DFT results

HSE06-D3(BJ)//r2SCAN+rVV10 gives the reaction Cu(dmae)* + Cl* + Hdmae(g) → Cu(dmae)2* + HCl(g) (dmae = 2-dimethylaminoethoxide) at a top Cu atom (originally bonded to 4 Cl) on CuCl2(001) (cell area 1.67 nm²) (remark: not checked against measurements; a ligand is more a radical than an anion; a lower magnetic state may exist; a state may be metastable; its electronic state is in doubt) a reaction energy of the ligand's uptake of 0.92 eV. r2SCAN ΔSCF predicts that a defect pair of tungsten incorporated on the indium sublattice and nitrogen incorporated on the oxygen sublattice in bixbyite indium oxide in Ia-3, #206 (charge +2, on the In site with 6 O at 2.13 to 2.23 Å, atom: N with 1 W at 1.80 Å and 3 In at 2.32 to 2.39 Å, part of the defect) (remark: such values missed their lab check) has a N 1s binding energy minus that of nitrogen substituting for oxygen in charge state -1 of 2.38 eV, an initial-state component of the N 1s XPS chemical shift, referenced to nitrogen substituting for oxygen in the -1 charge state of 2.23 eV and a core-hole screening contribution to the N 1s binding-energy shift with respect to substitutional N_O with charge -1 of 0.15 eV. transition-state theory on HSE06-D3(BJ)//r2SCAN+rVV10 predicts that dimethylbis(methylcyclopentadienyl)hafnium adsorbed on a full inhibitor layer of aniline (bound by aniline + OH* → C6H6N* + H2O; 4.2 per nm²) on non-crystalline HfO2 with 6.7 surface OH groups per square nanometer (supercell area of 1.19 nm²) (remark: not checked against measurements; crowded by its periodic images; one patch of a glass that a learned potential made; with estimated vibrations) has an Arrhenius desorption activation energy of the intact molecule at 250 °C of 0.67 eV, a lg(k_des/s⁻¹), molecular desorption, T = 150 °C of 10.3, a lg(k_des/s⁻¹), molecular desorption, T = 250 °C of 11.9 and a lg(k_des/s⁻¹), molecular desorption, T = 350 °C of 12.9. rev-vdW-DF2 gives the surface reaction Rh(CH3)(CO)2(ads) + H(ads) → Rh(CO)2(ads) + CH4(ads) on Rh(211) (remark: this method missed its lab check) an Ea relative to separately adsorbed reactants of 0.72 eV.